First-principles data

InGaZnO4 (amorphous), O atom (of a hydroxyl; neighbours Ga at 1.88 Å (which has 4 O), In at 2.23 Å (6 O); H at 0.992 Å; 0.99 Å from the defect) at interstitial H (charge +1; as a hydroxyl; nearest metals Ga at 2.5 Å, Ga at 2.5 Å, In at 2.8 Å, In at 2.8 Å and Ga at 3.2 Å), 1 eV smearing, energy calibration from the experimental ZnO peak position / LAK with a full core hole on r²SCAN geometries (remark: such values missed their lab check; a learned potential made the glass; includes a lasting rearrangement of the glass) / E_onset (O K-edge, σ = 0.25 Mb): 533.41 eV / O K-edge XAS intensity-weighted average energy (IWAE, 528–548 eV): 539.64 eV / 1st peak energy in O K-XANES (of 3 peaks): 534.6 eV / position of the 2nd of 3 oxygen K-edge absorption peaks: 539.2 eV / position of the 3rd of 3 oxygen K-edge X-ray absorption peaks: 545.4 eV